## InGaAsBi in R3m, (11-20) slab, 8.8 Å film
GGA-PBEsol results
calculated VBM–CBM gap: 0.56 eV

## SrN2 in I4/mmm, neutral N vacancy, 24-atom cell, N-rich
GGA-PBE results
formation energy E_f: 0.68 eV

## B20 MnSi in P213, (001) surface, 6.8 Å film
GGA-PBE results
average nearest-neighbour interatomic distance: 2.349 angstrom
z_max − z_min of the slab's atomic positions: 5.334 angstrom
shortest interatomic distance d_min: 2.328 angstrom

## ordered InAs0.25Sb0.75 in Amm2
GGA-PBEsol results
density: 5.661 g/cc
average nearest-neighbour interatomic distance: 2.734 angstrom
lattice parameter along the a axis: 4.537 angstrom
b: 9.079 angstrom
cell length c: 12.81 angstrom
average nearest-neighbor distance around In (CN = 4): 2.779 angstrom

## Pt6NiIrSi8 in Cm
r²SCAN results
density: 11.71 g/cc
average nearest-neighbour interatomic distance: 2.386 angstrom
lattice parameter along the a axis: 11.01 angstrom
b: 7.131 angstrom
cell length c: 5.952 angstrom
β (conventional cell): 90.09 deg

## ordered PdSi0.5Ge0.5 in Pmc21, (010) slab, 18.5 Å film
BLYP results
remark: doubtful: it includes the strain energy of another functional's geometry
surface energy σ: 0.85 J/m^2

## SnGeSeTe in Pmn21, Sb substituting for Te, 12.5% Sb
MS2 results
calculated energy gap between occupied and unoccupied states: 0.000 eV

## InBAs2 in P3m1, (11-20) slab, 7.5 Å film
GGA-PBE results
EA: 4.09 eV

## TaMoSe4 in Cm, 2D form, 3 layers
LDA results
mean density of states in a window of roughly ±0.2 eV centred on E_F: 0.600 states/eV per atom

## cubic AlSb
PET-OMAD-S+D3(BJ) (machine-learned potential) results
formation energy per atom: -0.03 eV/atom
measured: formation enthalpy = -50.2 kJ/mol

## hexagonal ZnSe
GGA-PBEsol results
calculated lowest direct bandgap: 1.275 eV
measured: band gap = 2.8 eV (wurtzite, 0 K, direct)

## ordered Hf0.125Zr0.125Ti0.75O2 in P1
revTPSS results
remark: doubtful: it includes the strain energy of another functional's geometry
energy relative to the composition-weighted average of HfTi3O8 and ZrTi3O8 in their Cm forms: 0.021 meV per atom

## SnGeSTe in Cm, (010) surface, 4.2 Å film
GGA-PBEsol results
valence band maximum below the vacuum level: 4.90 eV

## Hf5N5O2 in C2/m, Zr_Hf center (next to 4 N and 2 O), 1 in 15
rev-vdW-DF2 results
remark: doubtful: it includes the strain energy of another functional's geometry
substitutional energy: 0.30 eV

## CoNiGeSi in P21, (100) slab, 13.7 Å film
SevenNet-0 (machine-learned potential) results
surface energy σ: 0.93 J/m^2

## InAl5N6 in P31m, Zn_Al center (site 1 of 2), 1 in 15
MACE-MPA-0 (machine-learned potential) results
substitutional energy: 3.20 eV

## GeSnO4 in Cmmm
MACE-MPA-0+D3(BJ) (machine-learned potential) results
mean atomic volume: 10.9 A^3/atom

## ordered W0.5Mo0.5Te1.75Se0.25, 2D form
GGA-PBE results
remark: doubtful
electron work function: 4.51 eV

## H4NF in P63mc, C_N center, 1 in 6
PBEsol0 results
calculated energy gap between occupied and unoccupied states: 4.362 eV
total spin moment per cell: 1 μ_B
max. atomic spin moment m_s: 0.155 μ_B

## rhombohedral Sb in R-3m, O_i⁰ center, 32-atom cell, from the pure elements
GGA-PBE results
remark: doubtful: it includes the strain energy of another functional's geometry
formation energy E_f: -0.19 eV

## GeSiCSn in R3m, (11-20) slab, 5.7 Å film
GGA-PBEsol results
electron work function: 4.83 eV

## Nb3B2 in P4/mbm, (100) surface, 12.4 Å film
GGA-PBEsol results
electron work function: 3.92 eV
measured: Nb3B2 (P4/mbm): work function = 3.37 eV (298 K)

## BaCu in P63/mmc, (10-10) surface, 7.7 Å film
PBE+D3(BJ) results
remark: doubtful: it includes the strain energy of another functional's geometry
surface energy σ: 0.73 J/m^2

## Ag3AuS2 in R32, (0001) slab, 5.5 Å film
MACE-MPA-0 (machine-learned potential) results
surface energy σ: 0.59 J/m^2